Calculated properties

When the thallium lead tin fluoride Tl2PbSnF6 (P1, no. 1) is calculated with r2SCAN+rVV10, the net moment is 0.00 μB/atom.
When FeOCl-type TiOCl (Pmmn) is calculated with DFT-PBE, the net moment is 0.00 μB/atom.
We ran DFT-PBEsol on Si6C8N3F15 (P3) and found that its net moment is 0.00 μB/atom.
We ran r2SCAN+U on Ba8Co6Nb2O23 (P-3m1) (remark: the magnetic order is undecided) and found that its net moment is 0.26 μB/atom.
When URuPN (P4/nmm, no. 129) is calculated with DFT-r2SCAN, the net moment is 0.44 μB/atom.
When SiHF3 (R3m) is calculated with r2SCAN+D4, the net moment is 0.00 μB/atom.
When copper(I) sulfide (Cu2S) (P4212, no. 90) is calculated with DFT-r2SCAN, the net moment is 0.00 μB/atom.
We ran DFT-PBE on the zinc manganese iron fluoride ZnMnFeF6 (C2/m, no. 12) and found that its net moment is 0.56 μB/atom.
When the calcium lanthanum hydride Ca2LaH7 (R3m, no. 160) is calculated with r2SCANh, the net moment is 0.00 μB/atom.
When the lithium chromium chloride Li5CrCl8 (Cmmm, no. 65) is calculated with r2SCAN+U (remark: the magnetic order is undecided), the net moment is 0.21 μB/atom.
We ran DFT-r2SCAN on intermetallic ThCo2Al2 (I4/mmm, no. 139) and found that its net moment is 0.00 μB/atom.
When the lithium chromium hydride LiCrH2 (P4/mmm, no. 123) is calculated with DFT-r2SCAN, the net moment is 0.00 μB/atom.
When Ba2Cu5O6Br2 (Imm2, no. 44) is calculated with r2SCAN+rVV10 (remark: the magnetic order is undecided), the net moment is 0.07 μB/atom.
When tin(IV) fluoride (SnF4) (F222, no. 22) is calculated with DFT-PBE, the net moment is 0.00 μB/atom.
We ran DFT-r2SCAN on the zirconium nickel hydride ZrNi3H4 (P63mc, no. 186) and found that its net moment is 0.00 μB/atom.
We ran r2SCAN+rVV10 on MgV2O3 (P-3m1) and found that its net moment is 0.00 μB/atom.